Calculated properties

We ran r2SCAN, against HSE06's band edges on B substituting for Si (B_Si) in ordered Ge0.5Si0.5S2 (No. 82) and found that its donor ionization energy ΔE_D from the conduction band edge is 2.76 eV, its deepest defect level measured from the nearest band edge is 1.00 eV and its defect acceptor level above the valence band edge is 1.00 eV.

When H in an interstitial position (H_i) in ordered Sn0.75Ge0.25O2 (No. 71) is calculated with a hydrogen-like model (on r2SCAN's band mass) (remark: a hydrogen-like estimate), the donor ionization energy ΔE_D from the conduction band edge is 0.02 eV and the deepest defect level measured from the nearest band edge is 0.02 eV.

When Zn vacancy in Zn2TiO4 (P4322) is calculated with r2SCAN, against HSE06's band edges, the donor ionization energy ΔE_D from the conduction band edge is 3.29 eV, the defect acceptor level above the valence band edge is 0.87 eV and the deepest defect level measured from the nearest band edge is 0.87 eV.

We ran r2SCAN, against HSE06's band edges on Sn substituting for Ta (Sn_Ta) in ordered LiTa0.25Nb0.75O3 (No. 146) and found that its donor ionization energy ΔE_D from the conduction band edge is 4.14 eV, its defect acceptor level above the valence band edge is 1.18 eV, its deepest defect level measured from the nearest band edge is 1.18 eV, its defect luminescence band maximum is 2.56 eV and its classical barrier for nonradiative carrier capture is 1.27 eV.

When H in an interstitial position (H_i) in marcasite iron disulfide (No. 58) is calculated with r2SCAN, against HSE06's band edges, the donor ionization energy ΔE_D from the conduction band edge is 0.84 eV, the deepest defect level measured from the nearest band edge is 0.84 eV, the defect acceptor level above the valence band edge is 1.39 eV and the defect formation energy of interstitial hydrogen in the +1 charge state for E_F at the top of the valence band is 1.23 eV.

We ran r2SCAN+rVV10, against HSE06's band edges on Tl substituting for Mg (Tl_Mg) in ordered Mg0.75Hg0.25Te (No. 215) and found that its donor ionization energy ΔE_D from the conduction band edge is 0.68 eV, its deepest defect level measured from the nearest band edge is 0.68 eV, its defect luminescence band maximum is 0.95 eV and its classical barrier for nonradiative carrier capture is 0.65 eV.

When interstitial Cu in rock-salt BaO (Fm-3m) is calculated with a hydrogen-like model (on r2SCAN's band mass) (remark: a hydrogen-like estimate), the donor ionization energy ΔE_D from the conduction band edge is 0.00 eV.

We ran r2SCAN, against HSE06's band edges on Sb on Mo's site in AgMoO2(PO4) (P21/c) and found that its donor ionization energy ΔE_D from the conduction band edge is 2.58 eV, its defect acceptor level above the valence band edge is 1.60 eV, its deepest defect level measured from the nearest band edge is 1.60 eV, its defect luminescence band maximum is 1.28 eV and its classical barrier for nonradiative carrier capture is 0.87 eV.